Simulation summary

[r2SCAN] Sc2In(AsO4)3 in Imma: magnetization M = 0.00 Bohr magnetons per atom
[r2SCAN+rVV10] cadmium monosulfide (CdS) in P4/nmm: magnetization M = 0.00 Bohr magnetons per atom